Calculated properties

At the ωB97M-V//r2SCAN+rVV10 level, the reaction O-H* + HfCl4 → O-HfCl3* + HCl at a full inhibitor layer of benzoic acid (bound by PhCOOH + OH* → C7H5O2* + H2O; 5.0 per nm²) on amorphous HfO2 surface with an OH density of 6.7 nm⁻² (1.19 nm² surface unit cell) (remark: not checked against measurements; from a constrained structure, not a true saddle; one patch of a glass that a learned potential made) shows a transition-state level, with the zero of energy at the separated reactants of 3.21 eV, an E_TS − E_IS, with the adsorbed state as initial state (IS) of 3.71 eV and a shift of the transition-state energy by the inhibitor, inhibited less uninhibited surface, each at its best site of 4.82 eV. At the optB88-vdW//r2SCAN+rVV10 level, the reaction [C3H3N2]* + HfCl4 → Cl* + [C3H3N2]HfCl3* at a full inhibitor layer of imidazole (bound by imidazole → C3H3N2* + ½ H2; 4.4 per nm²) on pristine Ru(0001) (1.57 nm² surface unit cell) (remark: not checked against measurements) shows a reaction energy to the adsorbed products, relative to the separated reactants of -1.85 eV. At the transition-state theory on optB88-vdW//r2SCAN+rVV10 level, the reaction CoCp(CO)2 → Co(CO)2* + C5H5* (CoCp(CO)2 = dicarbonyl(cyclopentadienyl)cobalt) on pristine Cu(111) (0.88 nm² slab cell, gas phase at 10 Pa) (remark: r2SCAN+rVV10 missed its lab check on sticking probabilities; a lower path may exist; a structure isn't fully relaxed; its electronic state is in doubt; the path was followed in a higher electronic state; the product can fall back, so it assumes a further step that takes 1 s; the saddle may be that of another motion; with estimated vibrations) shows a log10 of the site-normalized net reaction rate in s⁻¹ at 150 °C, with competing channels neglected of -4.4, a log10 of the site-normalized net reaction rate in s⁻¹ at 250 °C, with competing channels neglected of -6.1, a log10 of the site-normalized net reaction rate in s⁻¹ at 350 °C, with competing channels neglected of -7.2 and a log10 of the site-normalized net reaction rate in s⁻¹ at 450 °C, with competing channels neglected of -8.0. At the transition-state theory on ωB97M-V//r2SCAN+rVV10 level, the reaction O-[C5H10F3Si]* + HfCl4 → O-HfCl3* + [C5H10F3Si]Cl at a full inhibitor layer of (dimethylamino)dimethyl(3,3,3-trifluoropropyl)silane (bound by SiMe2(C2H4CF3)(NMe2) + H* → SiC5H10F3* + C2H7N; 2.1 per nm²), less one molecule per cell, on amorphous SiO2 with 4.1 OH per nm² (1.45 nm² cell, gas at 10 Pa) (remark: not checked against measurements; one patch of a glass that a learned potential made; the slab has a lower form; with estimated vibrations) shows a decadic logarithm of the rate coefficient in s⁻¹ for reaction out of the adsorbed state at 250 °C of 1.1. At the rev-vdW-DF2//r2SCAN+rVV10 level, the reaction Mo(CO)6 → Mo(CO)5* + CO* at a full inhibitor layer of trimethoxy(phenyl)silane (bound by SiPh(OMe)3 → SiC8H11O2* + CH3O*; 1.1 per nm²), less one molecule per cell, on bare TiN(100) (1.78 nm² cell) (remark: not checked against measurements; its electronic state is in doubt) shows a reaction energy to the adsorbed products, relative to the separated reactants of -2.19 eV. At the r2SCAN+rVV10 level, bis(ethylcyclopentadienyl)ruthenium adsorbed on a full inhibitor layer of butanethiol (bound by BuSH → C4H9S* + ½ H2; 6.1 per nm²), less one molecule per cell, on pristine W(110) (1.48 nm² surface unit cell) (remark: the reference layer relaxed to a lower form) shows a closest-contact distance r_min from adsorbate H to inhibitor H of 2.33 Å, a z(Ru, precursor) − z(top heavy atom, undisturbed layer) of 3.3 Å and a net molecular charge in the adsorbed state (Bader partitioning) of 0.00 e.